Formula  Space group  Functional  States at the Fermi level [per eV per atom]
Mn2Au3Al3  P63/mcm  r2SCAN meta-GGA  0.27